YBiO₂Se (Cmcm)
functional: hybrid DFT (HSE06)
mean distance from Y to its 4 nearest neighbours: 2.253 Å